SrAs [P63/mmc], gap: own, wavelength: 589, thickness: 500
functional: r²SCAN with independent particles and r²SCAN's gap, at long wavelengths
static refractive index in the independent-particle approximation: 3.07
zero-frequency birefringence at the independent-particle level: 0.604

monoclinic Na₂SnI₄ [C2/m], gap: HSE06, wavelength: 589, thickness: 500
functional: r²SCAN with independent particles and HSE06's gap, at long wavelengths
static refractive index in the independent-particle approximation: 2.20
zero-frequency birefringence at the independent-particle level: 0.212

monoclinic LiAgGe₂Te₃ [Cm], gap: HSE06, wavelength: 589, thickness: 500
functional: r²SCAN with independent particles and HSE06's gap, at long wavelengths
static refractive index in the independent-particle approximation: 4.19
zero-frequency birefringence at the independent-particle level: 0.713

orthorhombic CsZnAs [Imma], gap: HSE06, wavelength: 589, thickness: 500
functional: r²SCAN with independent particles and HSE06's gap, at long wavelengths
static refractive index in the independent-particle approximation: 2.53
zero-frequency birefringence at the independent-particle level: 0.683

hexagonal SnS [P6₃mc], gap: own, wavelength: 589, thickness: 500
functional: r²SCAN+rVV10 with independent particles and r²SCAN+rVV10's gap, at long wavelengths
static refractive index in the independent-particle approximation: 3.63
zero-frequency birefringence at the independent-particle level: 0.291
measured: SnS (orthorhombic): refractive index = 3.6 (single crystal, infrared, extrapolated to zero wavelength, excluding lattice and free-carrier parts, infrared reflection)

rhombohedral LiGeCl₃ [R-3], gap: HSE06, wavelength: 589, thickness: 500
functional: r²SCAN with independent particles and HSE06's gap, at long wavelengths
static refractive index in the independent-particle approximation: 1.80
zero-frequency birefringence at the independent-particle level: 0.024

scheelite-type KReO₄, gap: HSE06, wavelength: 589, thickness: 500
functional: r²SCAN with independent particles and HSE06's gap, at long wavelengths
static refractive index in the independent-particle approximation: 1.83
zero-frequency birefringence at the independent-particle level: 0.005
measured: refractive index = 1.643 (tetragonal, at 589 nm)

AsTeI [P3m1], gap: HSE06, wavelength: 589, thickness: 500
functional: r²SCAN+rVV10 with independent particles and HSE06's gap, at long wavelengths
static refractive index in the independent-particle approximation: 3.99
zero-frequency birefringence at the independent-particle level: 0.484

orthorhombic TlNbWO₆ [Ima2], gap: HSE06, wavelength: 589, thickness: 500
functional: r²SCAN with independent particles and HSE06's gap, at long wavelengths
static refractive index in the independent-particle approximation: 2.20
zero-frequency birefringence at the independent-particle level: 0.123

orthorhombic NaBa₃SnSb [Pmn2₁], gap: G0W0, wavelength: 1064, thickness: 500
functional: r²SCAN+rVV10 with independent particles and G0W0's gap, at long wavelengths
static refractive index in the independent-particle approximation: 3.43
zero-frequency birefringence at the independent-particle level: 0.212

CsSbS2 [C2/c], gap: HSE06, wavelength: 589, thickness: 500
functional: r²SCAN+rVV10 with independent particles and HSE06's gap, at long wavelengths
static refractive index in the independent-particle approximation: 2.24
zero-frequency birefringence at the independent-particle level: 0.518

Ag2WO4 [P1], gap: HSE06, wavelength: 589, thickness: 500
functional: r²SCAN with independent particles and HSE06's gap, at long wavelengths
static refractive index in the independent-particle approximation: 2.16
zero-frequency birefringence at the independent-particle level: 0.041

triclinic CaCd(SeCN)₄ [P-1], gap: own, wavelength: 589, thickness: 500
functional: r²SCAN with independent particles and r²SCAN's gap, at long wavelengths
static refractive index in the independent-particle approximation: 2.00
zero-frequency birefringence at the independent-particle level: 0.592

monoclinic Pb(SCN)₂ [C2/c], gap: own, wavelength: 589, thickness: 500
functional: r²SCAN with independent particles and r²SCAN's gap, at long wavelengths
static refractive index in the independent-particle approximation: 2.36
zero-frequency birefringence at the independent-particle level: 0.681

monoclinic Li₃Ge₄Cl₁₁ [C2], gap: HSE06, wavelength: 589, thickness: 500
functional: r²SCAN+D4 with independent particles and HSE06's gap, at long wavelengths
static refractive index in the independent-particle approximation: 2.00
zero-frequency birefringence at the independent-particle level: 0.246

monoclinic Ge₂ICl₃ [Pm], gap: HSE06, wavelength: 589, thickness: 500
functional: r²SCAN with independent particles and HSE06's gap, at long wavelengths
static refractive index in the independent-particle approximation: 2.08
zero-frequency birefringence at the independent-particle level: 0.552